| Crystal | Space group | System | Functional | Remark | Result |
|---|---|---|---|---|---|
| SrPt2Zn2 | I4/mmm | - | r2SCAN | - | EFG V_zz (Pt) -17.2 ×10²¹ V/m²; platinum electric field gradient (EFG) asymmetry parameter 0.00 |
| FrGaGe | P-6m2 | - | r2SCAN | - | EFG V_zz (Ge) 1.16 ×10²¹ V/m²; magnitude of the Ge quadrupole coupling constant 5.51 MHz; highest NQR transition frequency for Ge 0.918 MHz |
| CaHfTi2O7 | P-1 | Ti antisite on the Hf site (Ti(Hf)), Wyckoff 2i, x = 0.5, y = 0.76, z = 0.97, growth conditions giving the defect its lowest formation energy | r2SCAN with HSE06 band edges | - | defect formation energy at the valence band maximum (q = 0) 0.26 eV |
| ferroelectric orthorhombic HfO2 | - | vanadium at the Hf position | r2SCAN with HSE06 band edges | further charges may be stable | spectral width of the emission at room temperature (e⁻ capture, initial q = 0) 0.76 eV |
| CuB0.25Fe0.75S2 | I-42d | random mixed crystal | HSE06 | - | theoretical E_g 1.5 eV |
| TlAuS | Pmma | - | r2SCAN+rVV10 | - | EFG V_zz (Au) -52.1 ×10²¹ V/m²; gold electric field gradient (EFG) asymmetry parameter 0.05; magnitude of the Au quadrupole coupling constant 690 MHz; highest NQR transition frequency for Au 345 MHz |
| Ba3Sc4O9 | R-3m | Ba antisite on the Sc site (Ba(Sc)), Wyckoff position 6c at (0, 0, 0.16), growth conditions giving the defect its lowest formation energy | r2SCAN with HSE06 band edges | further charges may be stable | defect formation energy with E_F halfway between the VBM and CBM 1.56 eV |
| MoNiIr2 | I4/mmm | - | r2SCAN | - | EFG V_zz (Ir) 3.76 ×10²¹ V/m²; iridium electric field gradient (EFG) asymmetry parameter 0.00; magnitude of the Ir quadrupole coupling constant 74.3 MHz; highest NQR transition frequency for Ir 37.1 MHz |
| Y2IrCuC | P4/mmm | - | r2SCAN | - | EFG V_zz (Ir) -66.7 ×10²¹ V/m²; iridium electric field gradient (EFG) asymmetry parameter 0.00; magnitude of the Ir quadrupole coupling constant 1315 MHz; highest NQR transition frequency for Ir 658 MHz |
| Rb2KHg3F12 | P-1 | - | r2SCAN | - | magnetisation μ_0M 0.034 T |
| Ba4CaAg | P4/mmm | - | r2SCAN | - | NN Ba–Ag separation 3.52 angstrom; smallest barium–barium separation d_min 3.91 angstrom; smallest calcium–calcium separation d_min 4.14 angstrom |
| cubic LaSe(100)/tetragonal TaP(001) interface | - | - | r2SCAN+rVV10 | the work of separation and contact potential missed their lab checks | work of separation W_sep 1.57 J/m² |
| Lu2WO6 | P212121 | W on Lu's site, site 4a at 0.01 0.1 0.47 | r2SCAN with HSE06 band edges | further charges may be stable | (0/2-) thermodynamic transition level above the valence band edge 4.28 eV; (0/2-) thermodynamic transition level below the conduction band edge 0.68 eV; (2-/3-) thermodynamic transition level above the valence band edge 4.52 eV; (2-/3-) thermodynamic transition level below the conduction band edge 0.44 eV |
| CaLa2YIr | P4/mmm | - | r2SCAN | - | magnitude of the La quadrupole coupling constant 33.2 MHz; highest NQR transition frequency for La 6.84 MHz; EFG V_zz (Ir) -26.0 ×10²¹ V/m²; iridium electric field gradient (EFG) asymmetry parameter 0.00 |
| AgAlTeSe | I212121 | Mn at the Al position (Mn(Al)), growth conditions most conducive to defect formation | r2SCAN+rVV10 with HSE06 band edges | further charges may be stable | defect formation energy with E_F halfway between the VBM and CBM 0.53 eV |
| SrMg3TiN4 | I41/a | Al at the Ti position (Al(Ti)), growth conditions most conducive to defect formation | r2SCAN with HSE06 band edges | further charges may be stable | defect formation energy with E_F halfway between the VBM and CBM 0.13 eV |